| Formula | Space group | Case | Functional | Remark | Ionization energy [eV] |
|---|---|---|---|---|---|
| C<sub>14</sub>H<sub>10</sub>HgN<sub>6</sub>S<sub>2</sub> | C2/c | (20-1) slab, H (out of CH<sub>2</sub>) termination above H (out of CH), a half-occupied layer of C, a half-occupied layer of C, HN, a half-occupied layer of C, a half-occupied layer of C, CHNS, C (out of CH), CH (out of CH<sub>2</sub>), 2 N, CH<sub>2</sub>, CH, H (out of CHNS) and 2 C, from the bulk band edges | r²SCAN+rVV10 | - | 6.45 |
| I<sub>4</sub>K<sub>2</sub>O<sub>20</sub>U<sub>3</sub> | P-1 | (011) slab, K termination above O, from the bulk band edges | HSE | - | 6.36 |
| In<sub>2</sub>SeTe<sub>3</sub>Zn | P1 | (001) slab, a half-occupied layer of In termination above 2 Te, from the bulk band edges | HSE | - | 5.25 |
| alpha-CaAlF5 | C2/c | (110) surface, ending in F over F and F, from the bulk band edges | HSE | - | 13.94 |
| CdMgS<sub>2</sub> | P-4m2 | (100) slab, MgS termination above CdS, from the bulk band edges | HSE | - | 6.74 |
| H<sub>2</sub>LiO<sub>3</sub>P | Pna2<sub>1</sub> | (210) slab, LiH<sub>3</sub>O<sub>2</sub> termination above O, from the bulk band edges | r²SCAN | - | 7.78 |
| O<sub>3</sub>TiV | R-3 | (0001) slab, V termination above 3 O, from the bulk band edges | HSE | - | 3.61 |
| delafossite CuInO<sub>2</sub> | - | (01-15) slab, a half-occupied layer of Cu termination above InO<sub>2</sub>, from the bulk band edges | HSE | - | 5.40 |
| H<sub>2</sub>I<sub>3</sub>O<sub>9</sub>Rb | P1 | (001) slab, HO (out of HO<sub>2</sub>) termination above O, from the bulk band edges | HSE | - | 8.04 |
| Br<sub>3</sub>CdTl | Pnma | (101) slab, Br termination above Tl, from the bulk band edges | HSE | - | 6.88 |
| BaO<sub>3</sub>Sn<sub>2</sub> | C2/c | (110) slab, O termination above 2 Sn, O and Ba<sub>2</sub>O<sub>2</sub>, from the bulk band edges | HSE | - | 4.61 |
| MgCuAs | P4/nmm | (101) surface, ending in Mg over Cu, from the bulk band edges | r²SCAN | - | 2.82 |
| H<sub>7</sub>Mg<sub>3</sub>Mn | P6<sub>3</sub>/mmc | (10-10) slab, Mg<sub>2</sub>H<sub>3</sub> termination above 4 H, from the bulk band edges | HSE | - | 4.36 |
| BaS<sub>4</sub>SiSr | P2<sub>1</sub>/m | (10-1) slab, Sr termination above S, from the bulk band edges | r²SCAN+rVV10 | - | 4.73 |
| Ba<sub>3</sub>P<sub>4</sub> | Fdd2 | (100) slab, P termination above P and Ba, from the bulk band edges | HSE | - | 3.15 |
| HgZnTe2 | Pmc21 | (110) surface, ending in HgZnTe2 over HgZnTe2, from the bulk band edges | r²SCAN+rVV10 | - | 5.15 |
| α-Cu3V2O8 | P-1 | (010) surface, ending in half a plane of Cu over O, from the bulk band edges | HSE | - | 8.01 |
| Ba<sub>6</sub>O<sub>18</sub>W<sub>3</sub>Y<sub>2</sub> | R-3m | (10-14) slab, Ba termination above O, from the bulk band edges | HSE | - | 5.39 |
| KCrO2 | R-3m | (10-11) surface, ending in half a plane of K over O, from the bulk band edges | HSE | The ionisation energy lies outside the usual range, so it may be wrong | 2.51 |
| LaO<sub>8</sub>P<sub>2</sub>Sc | P-3m1 | (10-12) slab, O termination above PO<sub>3</sub>, from the bulk band edges | r²SCAN | - | 7.55 |
| CaMgSi | Pnma | (001) surface, ending in Ca over Si, from the bulk band edges | r²SCAN | - | 2.41 |
| AgInSTe | Cc | (110) slab, Ag termination above Te, from the bulk band edges | r²SCAN+rVV10 | - | 5.45 |
| KCuO2 | Cmcm | (100) surface, ending in KCuO2 over KCuO2, from the bulk band edges | HSE | - | 5.58 |
| Ag8SnSe6 | Pmn21 | (110) surface, ending in Se over Ag, Ag and Ag, from the bulk band edges | HSE | - | 5.84 |
| Y2Si9B36C | Cm | (20-1) surface, ending in half a plane of Y over Si3B3C, from the bulk band edges | HSE | - | 5.27 |
| Ba<sub>4</sub>HfO<sub>12</sub>Ti<sub>3</sub> | I4mm | (100) slab, Ba<sub>4</sub>O<sub>4</sub> termination above HfTi<sub>3</sub>O<sub>8</sub>, from the bulk band edges | HSE | - | 3.84 |
| O<sub>6</sub>PdSr<sub>4</sub> | R-3c | (10-11) slab, Sr termination above O, from the bulk band edges | HSE | - | 5.10 |
| Ca<sub>5</sub>Ge<sub>3</sub>O<sub>11</sub> | P-1 | (010) slab, 2 O (out of GeO<sub>2</sub>) termination above Ca, Ge (out of GeO<sub>2</sub>) and O, from the bulk band edges | HSE | - | 6.66 |
| Ca<sub>3</sub>Mo<sub>2</sub>O<sub>7</sub> | Cc | (110) slab, O (out of CaO) termination above Ca (out of CaO) and MoO<sub>2</sub>, from the bulk band edges | r²SCAN+U | - | 3.96 |
| C<sub>22</sub>H<sub>24</sub>CuN<sub>4</sub>O<sub>4</sub> | P-1 | (11-1) slab, O (out of CONH) termination above a half-occupied layer of C<sub>2</sub>O<sub>2</sub>H<sub>4</sub>, 2 C, CH<sub>3</sub>, CNH (out of CONH) and CH, from the bulk band edges | HSE | - | 7.45 |
| C8H2Cu2O6 | R-3 | (11-20) surface, ending in Cu over O, from the bulk band edges | r²SCAN+rVV10 | - | 5.75 |
| orthorhombic BiF<sub>3</sub> | - | (011) slab, F termination above Bi, from the bulk band edges | r²SCAN | - | 7.61 |